Computed values

tetragonal dialuminum trisulfide, Ti incorporated on the Al sublattice (Ti$_{\mathrm{Al}}$), site 16h at 0 0.02 0.67 | DD-RSH-CAM | (0/−1) charge transition level below the CBM 0.34 eV
Hf3ZrO8 (space group P-1), interstitial Zr | r2SCAN with HSE06 band edges (remark: further charges may be stable) | (+4/+3) charge transition level below the CBM 2.47 eV